[PET-MAD-S 1.6 (machine-learned potential)] VTi2GeSi5 (C2, no. 5): energy of formation = -0.4 eV per atom
[HSE] Ti2Mo2C3 (I4/mmm) (remark: doubtful: it includes the strain energy of another functional's geometry): energy of formation = -0.4 eV per atom
[AM05] Li3AsO4 (I-42m, no. 121): energy of formation = -1.9 eV per atom [expt.: Li3AsO4 (Pmn21): formation enthalpy = -1702.4 kJ/mol (298 K)]
[rSCAN] Hf2Br5Cl (Amm2) (remark: doubtful: it includes the strain energy of another functional's geometry): energy of formation = -1.7 eV per atom